Calculated properties

With r²SCAN+rVV10//rev-vdW-DF2, we obtain for dissociation of adsorbed cyclo[CH2CH2CH2CH2CH2CH2] into adsorbed cyclo[CH2CH2CH2CH2CH2CH] and adsorbed H on the Si/Ti-terminated C54-TiSi2(131) slab (axis convention a < b < c) (remark: the same calculation in rev-vdW-DF2 missed its lab check) an Ea from the adsorbed reactant of 0.97 eV and a transition-state energy referenced to the vapor-phase reactant of 0.10 eV. Calculations on the entrance-channel complex of the gas-phase AlH(CH3)Cl + BH3 → AlH2Cl + BH2CH3 exchange reaction (singlet) with ωB97X-D3(BJ) yield a r(Al–C) of the scissile bond of 1.93 Å, a Mayer bond order of the Al–C bond broken in the reaction of 1.17, a r(B–H) of the scissile bond of 1.28 Å, a Mayer bond order of the B–H bond broken in the reaction of 0.53, a d(Al–H) for the bond formed by the reaction of 1.75 Å and an Al-H Mayer bond order (bond formed by the reaction) of 0.42. Calculations on a Mn(In) center in GaInO4Zn [R3m, No. 160] (ordered model, charge +1, 3 unpaired electrons, no free-carrier scattering, 1e20 defects/cm³) with r²SCAN + T-matrix and Boltzmann transport (remark: this method missed its lab check on dopants that give free carriers; the defect's scattering is probably a little low; leaves out scattering by the defect's spin or reorientation; the change in the bonds probably reaches beyond the atoms calculated; the real, disordered material conducts heat much less well) yield a lattice thermal conductivity perpendicular to the c axis at 300 K of 24.3 W m⁻¹ K⁻¹ and a c-axis lattice thermal conductivity κL at 300 K of 16.0 W m⁻¹ K⁻¹. Calculations on a surface O atom (bonded to H and Si, and to B of the adsorbate; level with the adsorbate-free surface's top heavy atom) beside intact adsorbed BF3 on Si0.5Ge0.5(100) with Si–OH and Ge–H on every dimer, alternating sides along the dimer row (coverage 0.82 per nm²) with HSE06 ΔSCF on r²SCAN+rVV10 geometries (remark: its lab check passed, but had no case like this; one random arrangement of the alloy) yield an O 1s BE (vs. E_vac of the adsorbate-free surface, one-point calibration to experiment) of 538.53 eV. With RPBE//rev-vdW-DF2, we obtain for SiHBr3(ads) → SiBr3(ads) + H(ads) on HfSi(210) (Si termination, b < c < a setting) (remark: it probably has a faster way to split) an Ea from the adsorbed reactant of 0.00 eV and a transition-state energy referenced to the vapor-phase reactant of -0.77 eV. With r²SCAN on HSE06 geometries, we obtain for the (B(C) + Sc(Si)) complex in 4H-CSi [P63mc, No. 186] (4H polytype, charge -1, spin 1/2, on the hexagonal site of C and the quasi-cubic site of Si, about Cs symmetry, nucleus: C with 4 Si at 1.87 to 1.89 Å, 2.97 Å from the atom with the most spin, mean of 2 alike) a site spin magnetisation (Voronoi-cell integration) of 0.015 electrons. With DFT (PBEsol), we obtain for B diffusion along the Σ11 (113)[1-10] symmetric tilt grain boundary in bcc Mo (remark: the same calculation in r2SCAN missed its lab check) a segregation energy, E_seg, with respect to the most stable bulk site in Mo (negative for attraction) of -3.74 eV. With HSE06 hybrid DFT, we obtain for a Hg(Ga) center in β-Ga2O3 (charge +1, spin 1, on the Ga site with 6 O at a mean 2.00 Å, about Cs symmetry, nucleus: O with 2 Ga at 1.83 Å and 1 Hg at 2.09 Å, 2.09 Å from the atom with the most spin) a ¹⁷O A-tensor eigenvalue of smallest magnitude of -19.0 MHz, a principal component of A(¹⁷O) with the second-largest magnitude of -19.5 MHz, a largest-magnitude principal value of the ¹⁷O hyperfine tensor of -62.3 MHz and a core-polarisation term of the isotropic ¹⁷O HFCC of 11.6 MHz. Calculations on (Ca, Zr) co-doped layered hexagonal GaN with 16.7% Ca and 16.7% Zr on the cation sites, layers held flat (clamped to the wurtzite phase's (0001) plane at 0% biaxial strain, one quasi-random Ga32Ca8Zr8N48 cell) with DFT (PBEsol) (remark: not checked against measurements) yield an energy relative to the wurtzite film of 302.4 meV per formula unit. Calculations on the decomposition of SiH3N(CH3)2* to SiH2N(CH3)2* + H* over silicon-terminated tetragonal MoSi2(112) with preadsorbed iodine (5.6 atoms/nm²) (1.24 nm² cell) with harmonic transition-state theory on RPBE//rev-vdW-DF2 (remark: the surface itself rearranges; the layer rearranges into a higher form than its reference, and a lower one may exist; the search may have missed a lower arrangement of the layer; may be too fast, as any rise to the separated fragments isn't counted; the reactant is unbound in this method, so this means little) yield a base-10 logarithm of the forward reaction rate constant in s⁻¹ at 200 °C of 7.8, a base-10 logarithm of the forward reaction rate constant in s⁻¹ at 300 °C of 8.6 and a base-10 logarithm of the forward reaction rate constant in s⁻¹ at 400 °C of 9.2. Calculations on a B(i) center in CTa2 [P-3m1, No. 164] (most stable site, B taken from α-rhombohedral B) with PBEsol on rescaled r²SCAN geometries (remark: not checked against measurements) yield a heat of solution without zero-point correction of -0.09 eV. Calculations on a Ga atom (with a share of the trapped electrons; neighbours O at 1.87, 1.90 and 1.93 Å; nearest metal Zn at 2.69 Å; 1.65 Å from the defect) at an O vacancy (charge 0; the missing O was bonded to 1 In, 1 Ga and 1 Zn; nearest metals Ga at 1.7 Å, Zn at 1.7 Å, In at 2.2 Å, In at 3.0 Å and Zn at 3.3 Å) in amorphous mixed oxide of indium, gallium and zinc in the atomic proportions 2:1:3 with LAK ΔSCF on r²SCAN geometries (remark: not checked against measurements; a learned potential made the glass) yield a Ga 2p core-level shift (CLS) from the mean Ga binding energy in the pristine film of -0.61 eV. With r²SCAN on HSE06 geometries, we obtain for interstitial Ir in beta-Si3N4 [P63/m] (charge -2, spin 1/2, about C3h symmetry, nucleus: Si with 4 N at 1.71 to 1.74 Å, 3.98 Å from the atom with the most spin, mean of 6 alike) (remark: this charge is never the stable one) a site spin magnetisation (Voronoi-cell integration) of 0.002 electrons. With r2SCAN meta-GGA, we obtain for an In atom (bonded to 5 O; to 6 O without the defect; 3.23 Å from the defect) at interstitial H (charge -1; as H on metal; nearest metals In at 1.8 Å, In at 1.9 Å, Zn at 2.9 Å, In at 3.0 Å and In at 3.2 Å) in amorphous indium-zinc oxide (2:1 In:Zn) (remark: not checked against measurements; a learned potential made the glass; usually not the lowest form at this charge; without the cell's charged background, about 0.2 eV higher per unit of positive charge; with the core hole its sign may differ) an initial-state In 1s core-level shift (CLS) from the mean In binding energy in the defect-free film of 0.13 eV and an initial-state In 1s core-level binding energy shift relative to the same atom in the defect-free structure of 0.23 eV. With r²SCAN+rVV10, we obtain for B3-type AlN with cation-site occupancies of 12.5% Sr and 12.5% Hf (stress-free, one quasi-random Al36Sr6Hf6N48 cell) (remark: not checked against measurements) an energy relative to the wurtzite-type (B4) structure of 74.5 meV per formula unit. Calculations on Si-terminated tetragonal WSi2(112) with subsurface interstitial F (the most weakly bound atom of an adsorbed layer of 4.8 F atoms/nm² (4 per cell), with the others left on the surface, most stable site 2.15 to 4.3 Å deep) with rev-vdW-DF2 (remark: metastable, as a structure with a displaced host atom lies lower) yield a lowest of the three vibrational frequencies of F (host atoms fixed) of 333 1/cm, a middle of three vibrational eigenfrequencies with only the F atom free to move of 362 1/cm and a highest of the three vibrational frequencies of F (host atoms fixed) of 392 1/cm. With r²SCAN with a full core hole, we obtain for an O atom (of a hydroxyl; neighbours Zn at 2.00 Å (which has 4 O), Zn at 2.05 Å (4 O), Zn at 2.34 Å (5 O); H at 0.981 Å; 0.98 Å from the defect) at interstitial H (charge +1; as a hydroxyl; nearest metals Zn at 2.3 Å, Zn at 2.4 Å, Ga at 2.6 Å, Zn at 2.7 Å and Zn at 3.1 Å) in amorphous gallium-zinc oxide (1:2 Ga:Zn) (1 eV broadening, energy scale calibrated to ZnO's measured peak) (remark: such values missed their lab check; a learned potential made the glass; includes a lasting rearrangement of the glass) an oxygen K-edge XAS onset (0.25 Mb cross-section threshold) of 533.60 eV, a centre of gravity of the oxygen K-edge X-ray absorption spectrum over 528–548 eV of 539.34 eV, a 1st peak energy in O K-XANES (of 3 peaks) of 536.8 eV, a position of the 2nd of 3 oxygen K-edge absorption peaks of 539.0 eV and an O K-edge absorption peak energy (3rd of 3 peaks) of 546.2 eV. With r²SCAN+rVV10, we obtain for a (110)-oriented CaTiO3/CaHfO3 perovskite superlattice (1 and 1 cation planes in turn, stress-free, space group P21/c) (remark: not checked against measurements) an O contribution to the valence band maximum of 0.94, a fractional contribution of titanium to the conduction band edge of 0.80, a fractional contribution of hafnium to the conduction band edge of 0.13 and a fractional contribution of oxygen to the conduction band edge of 0.05. Calculations on WSSe bilayer sliding from AbA BcB to AbA CaC stacking, lower layer S-W-Se and upper layer Se-W-S from the bottom (under a vertical pressure of 2 GPa, sites lettered from the bottom, anions in capitals) with DFT-LDA (remark: the same calculation in r2SCAN+rVV10 missed its lab check) yield a Frenkel–Kontorova soliton width for a shear wall of 3.03 nm. With r²SCAN ΔSCF, we obtain for an O atom (neighbours Ga at 1.87 Å (which has 4 O), Zn at 1.92 Å (4 O), Zn at 1.97 Å (4 O), Zn at 2.06 Å (4 O)) in amorphous mixed oxide of indium, gallium and zinc in the atomic proportions 1:2:1 (defect-free, quenched sample 7) (remark: not checked against measurements; a learned potential made the glass) an O 1s core-level shift (CLS) from the mean O binding energy in the pristine film of 0.83 eV. With r2SCAN meta-GGA, we obtain for a Ga atom (bonded to 5 O; 2.39 Å from the defect) at interstitial H (charge +1; as a hydroxyl; nearest metals Ga at 2.4 Å, Ga at 2.5 Å, Ga at 2.9 Å, Ga at 2.9 Å and In at 3.4 Å) in amorphous mixed oxide of indium, gallium and zinc in the atomic proportions 2:3:1 (remark: such values missed their lab check; a learned potential made the glass) a ⁷¹Ga quadrupole coupling constant (C_Q) of 24.9 MHz and an EFG tensor asymmetry of 0.21. With PBEsol ΔSCF on r²SCAN+rVV10 geometries, we obtain for a Cl atom (bonded to 3 Ti of the surface) of the adsorbed product of the step MoCl5 → MoCl4* + Cl* on clean Ti(0001) surface (coverage 0.84 per nm²) (remark: not checked against measurements; the product may have lower forms) a BE(Cl 2p3/2) + Φ(adsorbate-free surface) − BE(Cl 2p3/2, Cl bonded to H in HCl gas) of -3.24 eV. With PBEsol on rescaled r²SCAN geometries, we obtain for decohesion at a (111) layer of tantalum atoms substituting for rhodium in Rh [Fm-3m, No. 225] (4.0 Ta per nm² or 1 per 4 primitive cells of the plane, neutral cell, cut between atomic planes 2.19 Å apart) (remark: not checked against measurements; may be of another magnetic state) a change in work of separation per Ta solute atom vs. the undoped crystal, without surface relaxation of 0.48 eV, a peak cohesive stress in unrelaxed cleavage, approximated by the stress at r2SCAN's peak-stress opening of 38.6 GPa and a relative shift of the maximum traction from the pure-crystal value, estimated at the opening of maximum traction in r2SCAN of 2.0 %. With r²SCAN molecular dynamics, we obtain for one impact of a neutral 25 eV Ar atom on clean Cu(100) surface (incident along the normal, on a line that passes 0.95 Å from Cu at the top and 1.75 Å from Cu at the top, slab at 0 K, depths below the host's highest atom, negative above it) (remark: one trajectory, not a mean) a nearest-neighbor distance of the projectile at t = 1.2 fs of 3.98 Å, a nearest-neighbor distance of the projectile at t = 7.1 fs of 3.36 Å, a nearest-neighbor distance of the projectile at t = 13 fs of 2.74 Å, a nearest-neighbor distance of the projectile at t = 19 fs of 2.14 Å, a nearest-neighbor distance of the projectile at t = 25.3 fs of 1.62 Å and a nearest-neighbor distance of the projectile at t = 29.9 fs of 1.50 Å. Calculations on an extra W atom in hydrogenated amorphous silicon carbide (SiC:H) with 42% H (charge 0, mean over cells' lowest sites) with r²SCAN+rVV10 on r²SCAN geometries (remark: not checked against measurements; the glass is a bond-switching model) yield a solution energy referenced to bulk W of 3.12 eV and an incorporation energy relative to an isolated W atom of -5.24 eV. Calculations on the reaction S-S + HBr → S-Br + H-S of one molecule with one S-S bond in GeS2 with an amorphous structure (at one 2.06 Å bond picked as typical, with the attacked S bonded to 2 S, and the leaving S to 1 S and 1 Ge at an angle of 96° to the bond) with PBE0-D3(BJ) on r²SCAN+rVV10 geometries (remark: a learned potential made the glass) yield a calculated Eg(Γ) before the molecule arrives of 3.29 eV, a calculated cell bandgap at the Γ point with the molecule adjacent, prior to reaction of 3.27 eV, a calculated zone-centre energy gap of the cell at the reaction's saddle point of 2.62 eV and a calculated Γ-point band gap of the product supercell of 3.20 eV. With ωB97M-V/SMD//B3LYP-D4 with no outer waters, we obtain for the aqueous conversion of [Ca(C2H7O7P2)(H2O)5]⁺ (distorted pentagonal bipyramidal, singlet, ligand bound by 2 phosphoryl O, protonated at alcohol O and phosphoryl O ×3) to [Ca(C2H7O7P2)(H2O)4]⁺ (octahedral, singlet, ligand bound by 2 phosphoryl O, protonated at alcohol O and phosphoryl O ×3) (balanced by liquid water; ligand, in any protonation state: 1-hydroxyethane-1,1-diphosphonate) (remark: not checked against measurements) a standard free energy change ΔG° at 25 °C of 8.7 kJ/mol. Calculations on Si–Si bond cleavage in Si(SiH3)2F-SiH3 (a cluster model of silicon) via acid hydrolysis with aqueous H3O⁺ (3 further explicit waters, etchant at 1 mol/L, associative path) with ωB97M-V/C-PCM//B3LYP-D4 (remark: this method missed its lab check; the change with temperature is unreliable; probably too high, as the hydronium must stay beside the bond) yield a log10 of the Eyring rate constant per bond (s⁻¹) at 80 °C and 1 M etchant of -18.2 and a log10 of the Eyring rate constant per bond (s⁻¹) at 160 °C and 1 M etchant of -14.5. With r²SCAN+rVV10, we obtain for a free-standing (011) film of 5 cation layers cut from polar orthorhombic (Pmn21) HfO2 (indexed on a 3.4 × 5.1 × 3.8 Å cell, at -3% biaxial strain, bare, faces named by its polarization as cut) (remark: not checked against measurements; the film left that phase as it relaxed, and what it became depends on the search) an eff. coordination no., cation layer 1 from the positive-polarization side of 6.0, an eff. coordination no., cation layer 2 from the positive-polarization side of 6.7, an eff. coordination no., cation layer 3 from the positive-polarization side of 6.7, an eff. coordination no., cation layer 4 from the positive-polarization side of 6.7 and an eff. coordination no., cation layer 5 from the positive-polarization side of 6.0. Calculations on the (Ga(Al) + V(N)) complex in wurtzite AlN [P63mc, No. 186] (charge -2, spin 1/2, about Cs symmetry, nucleus: Al with 3 N at 1.99 to 2.01 Å, with the most spin) with r²SCAN on HSE06 geometries yield an e²qQ/h of ²⁷Al of 4.95 MHz and a site spin magnetisation (Voronoi-cell integration) of 0.247 electrons. With r²SCAN with HSE06 band edges, we obtain for an Er(La) center in rhombohedral perovskite AlLaO3 (with chemical potentials relative to the elements of 0 eV for Er and 0 eV for La) (remark: the guest's 4f shell is frozen; not checked against measurements) a defect formation energy at the valence band maximum (q = 0) of 0.50 eV and a defect formation energy with EF halfway between the VBM and CBM of 0.50 eV. With optB88-vdW//rev-vdW-DF2, we obtain for Al(N(CH3)2)2I adsorbed on Al/Cu-terminated η2-CuAl(001) (axes b < c < a) (remark: the same calculation in rev-vdW-DF2 missed its lab check on binding energies) a ΔG of adsorption at 200 °C and a pressure of 10 Pa, harmonic adsorbate model of -1.79 eV, a ΔG of adsorption at 300 °C and a pressure of 10 Pa, harmonic adsorbate model of -1.46 eV and a ΔG of adsorption at 400 °C and a pressure of 10 Pa, harmonic adsorbate model of -1.13 eV.